Calculated properties

CuHg₂BSe₂S₂ (space group Pmn2₁) was studied in DFT-r2SCAN, where its bulk modulus equals 69 GPa.
Within DFT-HSE06, Ag₂Hg₄B₂Se₃S₅ (space group P1) is found to have a computed band gap of 1.28 eV.
HfTaCSb (space group P-6m2) was studied in DFT-HSE06, where its computed band gap equals 0.00 eV.
the yttrium copper germanide Y₂CuGe (space group Amm2) was studied in DFT-HSE06, where its transverse speed of sound in a polycrystal equals 2.987 km/s and its elastic Debye temperature equals 347.0 K.
Ga₄B₂As₃Sb₃ (space group P3m1) ((0001) biaxial strain, ε = +1%) was studied in DFT-r2SCAN, where its volume equals 23.0 Å³/atom.
AlScN2 (space group C2/m) (-3% biaxial strain in the (100) plane) was studied in r2SCAN-L, where its computed smallest direct gap equals 1.284 eV.
Within DD-r2SCANH, the yttrium scandium aluminum nitride Y₂ScAlN₄ (space group Pmmm) is found to have a computed smallest direct gap of 1.538 eV.
Within DFT-PBEsol, Cd6Zn2SSe7 (space group P3m1) (+3% biaxial strain in the (0001) plane) is found to have an energy relative to the unstrained cell of 12.61 meV/atom and a mean in-plane stress, positive in tension of 2.497 GPa.
the barium tin sulfide BaSnS₂ (space group Pm) was studied in MN15-L, where its mean electron mass equals 0.34 m_e.
Within DD-r2SCANH+SOC, the magnesium mercury sulfide Mg₃HgS₄ (space group P4̄3m) ((110) biaxial strain, ε = +1%) is found to have a computed band gap of 3.58 eV.
MgTaCo2 (space group P4/mmm) (+1.6% biaxial strain in the (001) plane, other dimensions held) was studied in DFT (LDA), where its net moment equals 0.09 μB/atom.
Within WC, the cadmium magnesium sulfide Cd₄MgS₅ (space group R3m) is found to have a mean electron mass of 0.15 m_e.